DFT results

With DFT-PBEsol, we obtain for HfNbV2O8 (Pmmm) (remark: doubtful: the cell and its end members may not have kept one structure) an E<sub>mix</sub> (ref. HfV<sub>3</sub>O<sub>8</sub> and HfNb<sub>3</sub>O<sub>8</sub>, both Pmmm) of -39.57 meV per atom.